First-principles data

According to r2SCAN, the Hf-Zn compound HfZn3 (No. 194) has a magnitude of the Zn quadrupole coupling constant of 13.6 MHz and a max. NQR freq. (Zn) of 3.85 MHz.
According to r2SCAN, Ra3EuTa2O9 (P-3m1) has a magnitude of the Ta quadrupole coupling constant of 360 MHz and a max. NQR freq. (Ta) of 77.2 MHz.
At the r2SCAN level, scandium manganese aluminum silicide (Sc3Mn3Al7Si5) (No. 194) shows a magnitude of the Mn quadrupole coupling constant of 29.0 MHz and a max. NQR freq. (Mn) of 8.23 MHz.
At the r2SCAN level, the Zr-V-Cr compound ZrVCr (No. 74) shows a magnitude of the V quadrupole coupling constant of 1.72 MHz, a max. NQR freq. (V) of 0.350 MHz, an EFG tensor eigenvalue Vzz for Cr of 0.67 ×10²¹ V/m², an EFG asymmetry parameter η at the Cr site of 0.91, a magnitude of the Cr quadrupole coupling constant of 2.42 MHz and a max. NQR freq. (Cr) of 1.37 MHz.